[DFT (LDA)] MnFe3PtNi3 [P-4m2, No. 115]: net magnetic moment = 0.02 μB/atom
[optB86b-vdW] RhCo6Pt [P-6m2, No. 187]: net magnetic moment = 1.41 μB/atom
[DFT-r2SCAN] FeCoPd4Ni5 [Cm, No. 8]: net magnetic moment = 0.92 μB/atom
[DFT (LDA)] manganese aluminum germanide [Pmmn, No. 59], ++−− spin pattern: net magnetic moment = 0.00 μB/atom; vs experiment: MnAlGe (Cu2Sb type, P4/nmm): saturation moment per atom 0.567 μB (spontaneous moment)
[HISS] VSn4Te10 [P-3m1], -1% uniaxial strain along [11-20]: net magnetic moment = 0.13 μB/atom
[PBEsol+SOC] Mg2GdLi [I4/mmm, No. 139]: net magnetic moment = 0.00 μB/atom
[rev-vdW-DF2] Hf2VSSe5 [P3m1, No. 156]: net magnetic moment = 0.12 μB/atom
[DFT (LDA)] CrMnPt6 [P4/mmm]: net magnetic moment = 0.81 μB/atom
[DFT-PBEsol] Sc2MnCdC [P4/mmm]: net magnetic moment = 0.00 μB/atom
[PBEsol+SOC] Sc2Ru3Co [R-3m], +2% uniaxial strain along [0001]: net magnetic moment = 0.06 μB/atom
[HSE06+D3(BJ)] C26H12Br4FeO2S12 [C2/c], +2% biaxial strain in the (001) plane: net magnetic moment = 0.07 μB/atom
[WC] BaFeSeO6 [P312]: net magnetic moment = 0.22 μB/atom
[v2-sregTM] MnPd4CuGa2 [P4/mmm], at 1.5 GPa: net magnetic moment = 0.00 μB/atom
[DFT-PBEsol] V2Fe3Pt3 [Pmmm, No. 47] (remark: doubtful): net magnetic moment = 0.46 μB/atom
[HISS] trinickel silicide [Fm-3m, No. 225], lattice parameters set to Mn3Si values: net magnetic moment = 0.47 μB/atom
[vdW-DF-C09] Sc3CoAu2 [P4/mmm]: net magnetic moment = 0.07 μB/atom